Calculated properties

rev-vdW-DF2 on r2SCAN+rVV10 geometries gives one H2 molecule in a-Si:H with C_H = 10 at.% (simulation cell: H12Si108) (at one cell's lowest site, centred 2.51 Å from the nearest atom of the undisturbed glass, closest contact H to H 2.24 Å) (remark: not checked against measurements; a learned potential made the glass; bonds of the glass change) an E_sol (vs. free gas, < 0 if bound) of 0.15 eV.
r²SCAN gives Sc-doped wurtzite GaN with Sc on 16.7% of cation sites ((0001) film at -2% biaxial strain, one quasi-random Ga40Sc8N48 cell, uniform polarization reversal through the layered hexagonal structure) (remark: not checked against measurements) an energy barrier for polarization reversal of 550.9 meV per formula unit and an energy offset of the reversed-polarization state from the starting state, without dopant migration of 0.6 meV per formula unit.